Simulation summary

(0001)-oriented rhombohedral CdSnAsP surface [#160], outermost layer Cd, subsurface P / r2SCAN+rVV10 / work function φ 3.1 eV